First-principles data

LDA on r2SCAN+rVV10 geometries run on a free-standing (001) film of 6 cation layers cut from polar orthorhombic (Pca21) Hf0.5Zr0.5O2, polar axis c, Hf and Zr in alternate planes, 1×2 cell, with 3 × (F⁻ added on the positive face and O replaced by F on the negative face) per 53 Å² cell (remark: not checked against measurements; it may have no barrier to the lower form; only metastable) finished: vacuum level at the polarization's positive face minus that at its negative face = -0.17 eV
PBEsol on r2SCAN+rVV10 geometries run on a free-standing (011) film of 8 cation layers cut from polar orthorhombic (Pca21) HfO2, polar axis c, with 1 × (O added as a peroxide) on each face per 37 Å² cell (remark: not checked against measurements; it may have no barrier to the lower form; only metastable) finished: vacuum level at the polarization's positive face minus that at its negative face = -1.07 eV
HSE06 on r2SCAN+rVV10 geometries run on vacuum-separated ZrO2 (011) slab containing 8 cation planes and constructed from the non-centrosymmetric orthorhombic structure (space group Pca2_1), polar axis c, with 1 × (OH⁻ added on the positive face and H⁺ added on the negative face) per 38 Å² cell (remark: not checked against measurements; sensitive to the arrangement of H) finished: vacuum level at the polarization's positive face minus that at its negative face = 1.32 eV